DFT results

| Compound | Space group | Functional | Result |
|---|---|---|---|
| tetragonal ordered Mg₀.₅Zn₀.₅Te | P4̄m2, tetragonal | r²SCAN+rVV10 | magnitude of C_Q(Zn) 1.87 MHz; frequency of the uppermost Zn NQR line 0.562 MHz; EFG V_zz (Te) -13.7 ×10²¹ V/m²; Te quadrupolar asymmetry parameter η_Q 0.88 |
| orthorhombic In₂Y₅Ge₂ | Cmce, orthorhombic | DFT-r2SCAN | magnitude of C_Q(Ge) 23.3 MHz; frequency of the uppermost Ge NQR line 3.86 MHz |
| orthorhombic Nb₂Tl₅S₄Br₉ | Immm, orthorhombic | r²SCAN+rVV10 | magnitude of C_Q(S) 30.6 MHz; frequency of the uppermost S NQR line 15.4 MHz |
| hexagonal ordered Cs₂Rb₀.₅Na₀.₅As | P6̄m2, hexagonal | r²SCAN+rVV10 | magnitude of C_Q(Na) 3.79 MHz; frequency of the uppermost Na NQR line 1.89 MHz |
| orthorhombic VNa₂Br₄ | Cmmm, orthorhombic | r²SCAN+U+rVV10 | magnitude of C_Q(V) 0.690 MHz; frequency of the uppermost V NQR line 0.133 MHz |
| tetragonal GaRhAg₂ | P4/mmm, tetragonal | DFT-r2SCAN | magnitude of C_Q(Ga) 25.1 MHz; frequency of the uppermost Ga NQR line 12.6 MHz |
| orthorhombic RuLa₃Sb | Pnma, orthorhombic | r²SCAN+rVV10 | magnitude of C_Q(Sb) 17.5 MHz; frequency of the uppermost Sb NQR line 5.10 MHz |
| Ni3CuAl2 | Cmmm | DFT-r2SCAN | magnitude of C_Q(Al) 1.50 MHz; frequency of the uppermost Al NQR line 0.401 MHz |